Calculated properties

Task: estimate the r2SCAN result for Hf diffusion along the [11̄00] symmetric tilt boundary with a (112̄2) boundary plane in hcp Ru (remark: this method missed its lab check).
Answer: migration barrier of the Hf_Ru–V_Ru complex in the [11̄00] direction 2.49 eV and migration barrier of the Hf_Ru–V_Ru complex in the [112̄3̄] direction 1.97 eV